Computed values

| compound | symmetry | case | functional | surface energy σ [J/m^2] |
|---|---|---|---|---|
| NaTl-type ZnLi | Fd-3m | (331) slab | DFT (r2SCAN) | 0.86 |
| NbScSi | P4/nmm | (001) slab | DFT (r2SCAN) | 1.17 |